First-principles data

At the DFT-PBEsol level, MgCd3O4 [Amm2] shows a cell volume per atom of 15.8 Å3/atom.
According to DFT-r2SCAN, TaNb2W3 [C2/m] has a cell volume per atom of 16.8 Å3/atom.